r²SCAN predicts that a Zn atom (bonded to 4 O; 3.68 Å from the defect) at an O vacancy (charge 0; the missing O was bonded to 1 In, 1 Ga and 1 Zn; nearest metals Ga at 1.6 Å, In at 2.4 Å, Zn at 2.5 Å, Zn at 2.8 Å and In at 3.0 Å) in a-InGaZnO₄ cooled at a rate of 270 × 10¹² K/s (remark: not checked against measurements; a learned potential made the glass; it may ionize in a larger cell; with the core hole its sign may differ) has a Zn 1s binding energy shift in the initial-state approximation, relative to the Zn mean in the pristine film of -0.01 eV and a ΔEB(Zn 1s, initial state) with respect to the same site in the defect-free cell of 0.06 eV.